Cs4IrS2O2 (space group P-1) was studied in r²SCAN, where its shear modulus (Hill average) equals 6.98 GPa, its Young's modulus (Hill average) equals 18.88 GPa, its highest zone-centre vibration of the computed cell equals 771.9 cm⁻¹, its largest spin moment on one atom equals 0.434 μB, its Poisson's ratio (Hill average) equals 0.352 and its longitudinal speed of sound in a polycrystal equals 2.469 km/s.

Ru2Co3Ni5Ag6 (space group P1) was studied in PET-OMat-S (machine-learned potential), where its shear modulus (Hill average) equals 49.34 GPa, its Young's modulus (Hill average) equals 132.4 GPa, its highest zone-centre vibration of the computed cell equals 264.7 cm⁻¹, its energy of mixing from RuCo4Ag3 and RuNi4Ag3 in the Cm structure equals 0.780 meV/atom, its Poisson's ratio (Hill average) equals 0.341 and its longitudinal speed of sound in a polycrystal equals 4.547 km/s.

RbNbI2Cl4 (space group P-1) was studied in GGA-PBEsol, where its shear modulus (Hill average) equals 3.61 GPa, its Young's modulus (Hill average) equals 9.40 GPa, its highest zone-centre vibration of the computed cell equals 332.7 cm⁻¹, its Poisson's ratio (Hill average) equals 0.301, its longitudinal speed of sound in a polycrystal equals 1.871 km/s and its transverse speed of sound in a polycrystal equals 0.998 km/s.

Al3InSe10 (space group P1) was studied in PET-MAD-S 1.6+D3(BJ) (machine-learned potential), where its shear modulus (Hill average) equals 11.12 GPa, its Young's modulus (Hill average) equals 28.06 GPa, its highest zone-centre vibration of the computed cell equals 452.4 cm⁻¹, its energy of mixing from In2Se5 and Al2Se5 in the Cc structure equals 8.610 meV/atom and its Poisson's ratio (Hill average) equals 0.262.

Within MACE-MPA-0 (machine-learned potential), Y6NiSiGe (space group P-6) is found to have a shear modulus (Hill average) of 22.40 GPa, a Young's modulus (Hill average) of 59.68 GPa, a highest zone-centre vibration of the computed cell of 208.1 cm⁻¹, an energy of mixing from Y6NiSi2 and Y6NiGe2 in the P-62m structure of -0.766 meV/atom, a Poisson's ratio (Hill average) of 0.332 and a longitudinal speed of sound in a polycrystal of 4.152 km/s.

RbKAgAs (space group P21/m) was studied in MACE-MPA-0 (machine-learned potential), where its shear modulus (Hill average) equals 8.65 GPa, its Young's modulus (Hill average) equals 22.52 GPa, its Poisson's ratio (Hill average) equals 0.302, its longitudinal speed of sound in a polycrystal equals 2.765 km/s, its transverse speed of sound in a polycrystal equals 1.473 km/s and its elastic Debye temperature equals 154.3 K.

Ga2AlAsTe3 (space group Cm) was studied in r²SCAN, where its shear modulus (Hill average) equals 25.71 GPa, its Young's modulus (Hill average) equals 63.65 GPa, its Poisson's ratio (Hill average) equals 0.238, its longitudinal speed of sound in a polycrystal equals 3.822 km/s, its transverse speed of sound in a polycrystal equals 2.241 km/s and its elastic Debye temperature equals 241.0 K.

Within MACE-MPA-0 (machine-learned potential), SnSbO2Cl (space group Cmcm) is found to have a shear modulus (Hill average) of 18.12 GPa, a Young's modulus (Hill average) of 48.68 GPa, a highest zone-centre vibration of the computed cell of 533.4 cm⁻¹, a Poisson's ratio (Hill average) of 0.343, a longitudinal speed of sound in a polycrystal of 3.703 km/s and a transverse speed of sound in a polycrystal of 1.810 km/s.